{"formula": "Ru(0001) surface with a monolayer of hydrogen adsorbed at fcc hollow sites", "case": "surface Ru atom (bonded to 2 H and 9 Ru, and to O of the adsorbate; level with the adsorbate-free surface's top heavy atom; one of 3 alike) beside reacted O2 (turned into HO2 (with H from the slab, on Ru)), 0.99 nm⁻² coverage", "xc": "RPBE ΔSCF on r2SCAN+rVV10 geometries", "remark": "other products may be lower", "Ru 3d5/2 XPS peak position on a Fermi-referenced binding-energy scale calibrated with one measured line [eV]": 280.01, "ΔBE(Ru 3d5/2) vs. the substrate peak [eV]": 0.01}
{"formula": "bare RuAl(110) surface", "case": "surface Ru atom (bonded to 6 Al and 4 Ru, and to 2 C of the adsorbate; 0.2 Å above the adsorbate-free surface's top heavy atom; one of 2 alike) beside reacted Mo(CO)6 (split into C5MoO5 (on Al and Ru) and CO (on Al and Ru)), 1.00 nm⁻² coverage", "xc": "PBEsol ΔSCF on r2SCAN+rVV10 geometries", "remark": "its lab check passed, but had no case like this; its calibration, in a metal, may not carry over; other products may be lower", "Ru 3d5/2 XPS peak position on a Fermi-referenced binding-energy scale calibrated with one measured line [eV]": 279.11}